Q: What does HISS give for the (100) surface of Na4GaI5 (space group C2/m) (6.6 Å film)?
A: The ionization energy is 5.8 eV.